Simulation summary

Q: What does r²SCAN + T-matrix and Boltzmann transport give for Cu incorporated on the Ge sublattice (CuGe) in zinc-blende GeSi (modeled as ordered, q = -1 defects at 1E20/cm³, no phonon scattering by electrons or holes) (remark: this method missed its lab check on dopants that give free carriers; rough, as its electronic state depends on the k-points; the real, disordered material conducts heat much less well; sensitive to a small gap between the defect's levels)?
A: The mean phonon-defect scattering rate from the force-constant change alone (0.5 THz) is 0.27 ns⁻¹, the mean phonon-defect scattering rate from the force-constant change alone (1 THz) is 7.3 ns⁻¹, the mean phonon-defect scattering rate from the force-constant change alone (1.5 THz) is 120 ns⁻¹, the mean phonon-defect scattering rate from the force-constant change alone (2 THz) is 220 ns⁻¹, the mean phonon-defect scattering rate from the force-constant change alone (3 THz) is 84 ns⁻¹ and the mean phonon-defect scattering rate from the force-constant change alone (4 THz) is 68 ns⁻¹.

Task: estimate the PBEsol (partly with r²SCAN force constants) + T-matrix and Boltzmann transport result for Mg incorporated on the Be sublattice (MgBe) in wurtzite beryllia (neutral defects at 1e20 cm⁻³) (remark: the same calculation in r2SCAN missed its lab check).
Answer: mean phonon-defect scattering rate from the force-constant change alone (3 THz) 0.66 ns⁻¹, mean phonon-defect scattering rate from the force-constant change alone (4 THz) 2.6 ns⁻¹, mean phonon-defect scattering rate from the force-constant change alone (6 THz) 26 ns⁻¹, mean phonon-defect scattering rate from the force-constant change alone (8 THz) 130 ns⁻¹, mean phonon-defect scattering rate from the force-constant change alone (12 THz) 60 ns⁻¹ and mean phonon-defect scattering rate from the force-constant change alone (16 THz) 31 ns⁻¹

Q: What does r²SCAN + T-matrix and Boltzmann transport give for As incorporated on the Ga sublattice (AsGa) in beta-gallium(III) oxide [No. 12] (octahedral Ga site, neutral charge state, defect concentration 1 × 10²⁰ cm⁻³) (remark: this method missed its lab check)?
A: The mean phonon-defect scattering rate from the force-constant change alone (1.5 THz) is 0.82 ns⁻¹, the mean phonon-defect scattering rate from the force-constant change alone (2 THz) is 3.9 ns⁻¹, the mean phonon-defect scattering rate from the force-constant change alone (3 THz) is 33 ns⁻¹, the mean phonon-defect scattering rate from the force-constant change alone (4 THz) is 56 ns⁻¹ and the mean phonon-defect scattering rate from the force-constant change alone (6 THz) is 53 ns⁻¹.

Task: estimate the HSE06 (partly with r²SCAN force constants) + T-matrix and Boltzmann transport result for interstitial H (H_i) in diamond cubic silicon (-1 charge state, 1 × 10²⁰ defects per cm³, excluding phonon scattering by free carriers) (remark: the same calculation in r2SCAN missed its lab check on dopants that give free carriers; from a small supercell, whose images affect the defect strongly).
Answer: mean phonon-defect scattering rate from the force-constant change alone (1 THz) 0.018 ns⁻¹, mean phonon-defect scattering rate from the force-constant change alone (1.5 THz) 0.10 ns⁻¹, mean phonon-defect scattering rate from the force-constant change alone (2 THz) 0.38 ns⁻¹, mean phonon-defect scattering rate from the force-constant change alone (3 THz) 17 ns⁻¹, mean phonon-defect scattering rate from the force-constant change alone (4 THz) 84 ns⁻¹ and mean phonon-defect scattering rate from the force-constant change alone (6 THz) 48 ns⁻¹

Task: estimate the HSE06 (partly with r²SCAN force constants) + T-matrix and Boltzmann transport result for Sb on Mg's site in MgO [Fm-3m] (charge +1, no free-carrier scattering, 1e20 defects/cm³) (remark: the same calculation in r2SCAN missed its lab check on dopants that give free carriers; the defect's scattering is probably a little low).
Answer: mean phonon-defect scattering rate from the force-constant change alone (2 THz) 0.21 ns⁻¹, mean phonon-defect scattering rate from the force-constant change alone (3 THz) 1.6 ns⁻¹, mean phonon-defect scattering rate from the force-constant change alone (4 THz) 7.3 ns⁻¹, mean phonon-defect scattering rate from the force-constant change alone (6 THz) 130 ns⁻¹, mean phonon-defect scattering rate from the force-constant change alone (8 THz) 150 ns⁻¹ and mean phonon-defect scattering rate from the force-constant change alone (12 THz) 190 ns⁻¹

Task: estimate the PBEsol (partly with r²SCAN force constants) + T-matrix and Boltzmann transport result for Mn incorporated on the Si sublattice (MnSi) in beta-silicon nitride (defect charge -2, spin moment 5 μ_B, concentration 1·10²⁰ cm⁻³, neglecting scattering by free electrons and holes) (remark: the same calculation in r2SCAN missed its lab check on dopants that give free carriers; the defect's scattering is probably a little low; leaves out scattering by the defect's spin or reorientation; this method makes the pure crystal's conductivity far too high).
Answer: mean phonon-defect scattering rate from the force-constant change alone (2 THz) 1.8 ns⁻¹, mean phonon-defect scattering rate from the force-constant change alone (3 THz) 19 ns⁻¹, mean phonon-defect scattering rate from the force-constant change alone (4 THz) 41 ns⁻¹, mean phonon-defect scattering rate from the force-constant change alone (6 THz) 240 ns⁻¹, mean phonon-defect scattering rate from the force-constant change alone (8 THz) 190 ns⁻¹ and mean phonon-defect scattering rate from the force-constant change alone (12 THz) 130 ns⁻¹

Q: What does PBEsol (partly with r²SCAN force constants) + T-matrix and Boltzmann transport give for Zn incorporated on the Si sublattice (ZnSi) in 4H-silicon carbide (polytype 4H, site Si(h), charge state 0, 2 unpaired e⁻, defect conc. 1E20/cm³) (remark: the same calculation in r2SCAN missed its lab check; leaves out scattering by the defect's spin or reorientation; rough, as its electronic state depends on the k-points; sensitive to a small gap between the defect's levels)?
A: The mean phonon-defect scattering rate from the force-constant change alone (2 THz) is 0.37 ns⁻¹, the mean phonon-defect scattering rate from the force-constant change alone (3 THz) is 1.9 ns⁻¹, the mean phonon-defect scattering rate from the force-constant change alone (4 THz) is 6.0 ns⁻¹, the mean phonon-defect scattering rate from the force-constant change alone (6 THz) is 62 ns⁻¹, the mean phonon-defect scattering rate from the force-constant change alone (8 THz) is 130 ns⁻¹ and the mean phonon-defect scattering rate from the force-constant change alone (12 THz) is 120 ns⁻¹.

Task: estimate the HSE06 (partly with r²SCAN force constants) + T-matrix and Boltzmann transport result for Ru incorporated on the B sublattice (RuB) in zinc-blende boron phosphide (+1 charge state, 1 × 10²⁰ defects per cm³, excluding phonon scattering by free carriers) (remark: the same calculation in r2SCAN missed its lab check on dopants that give free carriers; from a small supercell, whose images affect the defect strongly).
Answer: mean phonon-defect scattering rate from the force-constant change alone (1.5 THz) 0.029 ns⁻¹, mean phonon-defect scattering rate from the force-constant change alone (2 THz) 0.093 ns⁻¹, mean phonon-defect scattering rate from the force-constant change alone (3 THz) 0.50 ns⁻¹, mean phonon-defect scattering rate from the force-constant change alone (4 THz) 1.8 ns⁻¹, mean phonon-defect scattering rate from the force-constant change alone (6 THz) 76 ns⁻¹ and mean phonon-defect scattering rate from the force-constant change alone (8 THz) 120 ns⁻¹